Simulation summary

* K4Ag3AuZr2S8 (C2): DFT-HSE06 (remark: doubtful: it includes the strain energy of another functional's geometry) energy of mixing from K2Ag2ZrS4 and K2Au2ZrS4 in the C222 structure -0.165 meV/atom